Q: What does r²SCAN on HSE06 geometries give for the Ga_Si-N_O associate in alpha-quartz SiO2 (space group P3221) (charge +1, spin 1/2, about C1 symmetry, nucleus: O with 1 N at 1.33 Å and 1 Si at 1.73 Å, 1.33 Å from the atom with the most spin) (remark: in a test radical the isotropic part was over 25% off the all-electron value)?
A: The ¹⁷O isotropic hyperfine coupling constant is -47.2 MHz and the anisotropic ¹⁷O hyperfine coupling constant b (A∥ = a + 2b) is -48.8 MHz.

Q: What does r²SCAN on HSE06 geometries give for a Si_Hf center in polar orthorhombic HfO2 (space group Pca21) (charge -1, spin 1/2, about C1 symmetry, nucleus: O with 1 Si at 1.68 Å and 2 Hf at 2.17 to 2.22 Å, 1.68 Å from the atom with the most spin) (remark: the electron may be partly the host's own; in a test radical the isotropic part was over 25% off the all-electron value)?
A: The ¹⁷O isotropic hyperfine coupling constant is -69.5 MHz and the anisotropic ¹⁷O hyperfine coupling constant b (A∥ = a + 2b) is -10.5 MHz.